| crystal | space group | theory | result | observed |
|---|---|---|---|---|
| KGa2 | Imma, no. 74 | GGA-PBE | density 3.80 g/cm³; energy above competing phases 71 meV/atom; cohesive energy 2.14 eV/atom; states at Fermi level 0.62 per eV per atom | - |
| Ca2Lu5As5 | I4/mmm | r²SCAN | density 6.93 g/cm³; energy above competing phases 39 meV/atom; cohesive energy 4.73 eV/atom; states at Fermi level 0.23 per eV per atom | - |
| Tl2Ba3I8 | Pnma, no. 62 | r2SCAN+rVV10 | density 5.49 g/cm³; energy above competing phases 21 meV/atom; cohesive energy 3.42 eV/atom | - |
| SrNiSn3 | I4mm | r²SCAN | density 6.80 g/cm³; energy above competing phases 7 meV/atom; cohesive energy 3.69 eV/atom; states at Fermi level 0.34 per eV per atom | - |
| CeRuC2 | Cmcm | r²SCAN | density 8.24 g/cm³; energy above competing phases -47 meV/atom; cohesive energy 6.68 eV/atom; states at Fermi level 0.50 per eV per atom | - |
| Al2VO4(PO4) | Amm2, no. 38 | r²SCAN | density 3.57 g/cm³; energy above competing phases 62 meV/atom; cohesive energy 5.96 eV/atom | - |
| Lu3IrSiTe2 | R3m, no. 160 | r²SCAN | density 9.74 g/cm³; energy above competing phases 17 meV/atom; cohesive energy 5.49 eV/atom; states at Fermi level 0.42 per eV per atom | - |
| PaB6 | Pm-3m, no. 221 | r²SCAN | density 7.32 g/cm³; energy above competing phases 78 meV/atom; cohesive energy 6.63 eV/atom; states at Fermi level 0.30 per eV per atom | - |
| CaRhGe2 | Cmcm | r²SCAN | density 6.04 g/cm³; energy above competing phases 62 meV/atom; cohesive energy 4.51 eV/atom; states at Fermi level 0.42 per eV per atom | - |
| Sr2Au3Zn | Pmm2 | r2SCAN+rVV10 | density 9.30 g/cm³; energy above competing phases 2 meV/atom; cohesive energy 3.52 eV/atom; states at Fermi level 0.45 per eV per atom | - |
| Ca2Nb3O6I | P-3c1, no. 165 | r²SCAN | density 4.53 g/cm³; cohesive energy 6.18 eV/atom | - |
| ThPd5 | Cmmm | r²SCAN | density 12.25 g/cm³; energy above competing phases -8 meV/atom; cohesive energy 5.11 eV/atom; states at Fermi level 0.26 per eV per atom | - |
| RbCl3 | P212121, no. 19 | r2SCAN+rVV10 | density 2.71 g/cm³; energy above competing phases 12 meV/atom; cohesive energy 2.48 eV/atom | - |
| Cu2SO4 | P-421c, no. 114 | r2SCAN+D4 | density 4.25 g/cm³; energy above competing phases 108 meV/atom | Cu2SO4 (Fddd): density = 3.605 g/cm³ |
| Tl2BiIBr4 | Pnma | r2SCAN+rVV10 | density 6.72 g/cm³; energy above competing phases 2 meV/atom; cohesive energy 2.69 eV/atom | - |
| ThB2C | R-3m, no. 166 | r²SCAN | density 8.89 g/cm³; energy above competing phases -6 meV/atom; cohesive energy 7.08 eV/atom; states at Fermi level 0.17 per eV per atom | - |
| ThNi2 | P6/mmm, no. 191 | r²SCAN | density 10.68 g/cm³; energy above competing phases 36 meV/atom; cohesive energy 5.45 eV/atom; states at Fermi level 1.08 per eV per atom | - |
| InBi | P4/nmm, no. 129 | GGA-PBEsol | density 9.19 g/cm³; states at Fermi level 0.21 per eV per atom | - |
| Zn5Sb2Br4 | C2, no. 5 | r2SCAN+rVV10 | density 4.75 g/cm³; cohesive energy 2.34 eV/atom | - |
| KSnS | P-3m1, no. 164 | r2SCAN+rVV10 | density 3.00 g/cm³; energy above competing phases 145 meV/atom; cohesive energy 3.29 eV/atom; states at Fermi level 0.05 per eV per atom | - |
| Sr2(S2O7)(SO4) | P1, no. 1 | r2SCAN+rVV10 | density 3.25 g/cm³; energy above competing phases 33 meV/atom; cohesive energy 4.92 eV/atom | - |
| Zr2BeB3 | Pmm2, no. 25 | r²SCAN | density 5.65 g/cm³; energy above competing phases 14 meV/atom; cohesive energy 6.48 eV/atom; states at Fermi level 0.25 per eV per atom | - |
| NaAl2Ge2 | P-3m1, no. 164 | r²SCAN | density 3.35 g/cm³; cohesive energy 3.33 eV/atom; states at Fermi level 0.368 per eV per atom | - |
| YIrC | P4/mmm, no. 123 | r2SCAN+rVV10 | density 9.85 g/cm³; energy above competing phases 63 meV/atom; cohesive energy 7.13 eV/atom; states at Fermi level 0.35 per eV per atom | - |